formula & symmetry & system & functional & result & experiment \\
\hline
zinc indium silicide Zn$_3$InSi & P$\bar{3}$ & spin polarization neglected & r2SCAN & volume 19 Å³ per atom & - \\
Cs2Ag2HgAs2 & C2/m & - & r2SCAN & volume 40 Å³ per atom & - \\
ScGe$_3$As$_5$ & P3m1 & - & r²SCAN+rVV10 & volume 23 Å³ per atom & - \\
CsGeI$_3$ & R3m & - & r2SCAN & shear modulus 7 GPa; Young's modulus 16 GPa & - \\
copper iron aluminum oxide Cu$_4$FeAl$_3$O$_8$ & P2/m & - & r²SCAN+U & net magnetic moment 0.0 μB per atom & - \\
Sc2Si & I4/mcm & - & r2SCAN & largest atomic moment 0.44 μB; magnetisation 0.35 T; size of the spin polarisation at Fermi level 5 %; lead of parallel spins over the best other order 10.7 meV per magnetic atom & - \\
ReTe$_2$Cl$_{12}$ & P$\bar{1}$ & - & r²SCAN+rVV10 & largest atomic moment 1.75 μB; magnetisation 0.00 T; lead of parallel spins over the best other order -9 meV per magnetic atom & - \\
Ca$_2$Ag$_2$SiO$_5$ & P$\bar{1}$ & spin polarization neglected & r2SCAN & density 4.75 g/cm³; cohesive energy 5.22 eV/atom & - \\
zirconium tungsten nitride ZrWN$_2$ & Pnma & (112) slab & r2SCAN & work function 4.1 eV & - \\
copper tungsten oxide Cu$_3$WO$_6$ & R$\bar{3}$ & - & r²SCAN+U & formation energy -1.3 eV per atom & - \\
barium tantalum technetium oxide Ba$_3$Ta$_4$TcO$_{15}$ & P4/mbm & - & HSE06 & formation energy -2.9 eV per atom & - \\
sodium hafnium sulfide Na$_2$HfS$_3$ & C2/c & - & HSE06 & calculated band gap 3.1 eV & - \\
tantalum iron arsenide TaFe$_2$As$_3$ & P2$_1$/m & - & r²SCAN+rVV10 & volume 15 Å³ per atom & - \\
Cr2CoGa & P-3m1 & compare: mixture & LDA & volume in LDA 11.16 Å³ per atom; formation energy in LDA -0.085 eV per atom; largest moment on an atom in LDA 1.65 μB & - \\
nickel sulfide NiS$_2$ & Pbca & spin polarization neglected & r²SCAN+rVV10 & density 4.22 g/cm³; cohesive energy 4.05 eV/atom; states at Fermi level 0.112 per eV per atom & NiS2 (Pa-3): density = 4.45 g/cm³ (pycnometry) \\
indium molybdenum oxide InMoO & P$\bar{3}$ & - & r2SCAN & formation energy -1.0 eV per atom & - \\